Calculated properties

cubic K2NiF6(1 1 0) surface (space group Fm-3m, no. 225), 5.7 Å thick film by MACE-MPA-0 (machine-learned potential) → γ_surf 0.3 J/m^2
monoclinic VNi2Te3 (space group P2_1/m, no. 11), neutral Ni vacancy (8-fold site), 24 atoms/cell by r2SCAN+D3(BJ) → DOS within ~0.4 eV of EF 0.635 states/eV per atom
monoclinic CsRbTe3 (space group Cc, no. 9), Se-for-Te substitution (5-fold site), on 1 of 18 sublattice sites by DFT-PBEsol → energy of substitution 0.1 eV
cubic Pt (space group Fm-3m, no. 225), Nb at a substitutional site, 3.7% Nb substitution by DFT (LDA) → DOS within ~0.4 eV of EF 1.302 states/eV per atom
monoclinic Pb7S3Se4(1 1 0) surface (space group C2/m, no. 12), 8.3 Å thick film by DFT-HSE06 → calculated E_gap 1.6 eV
orthorhombic PdAl2 (space group Pnma, no. 62), Au-for-Pd substitution, on 1 of 8 sublattice sites by DFT-r2SCAN → lattice parameter a 5.562 angstrom, cell length b 4.109 angstrom, c-axis length 8.044 angstrom, average distance from the dopant site to its 12 nearest neighbors 2.863 angstrom, change in average atomic volume 2.656 %
rhombohedral HfGe4SiN8 (space group R3m, no. 160), neutral N vacancy (next to 4 Ge), 28 atoms/cell by DFT-HSE06 → calculated max. energy gap near EF 0.366 eV, calculated HOMO-LUMO gap 0.000 eV
orthorhombic Ag7Zn2Ga2 (space group Imm2, no. 44) by DFT-PBEsol → formation energy per atom 0.0 eV/atom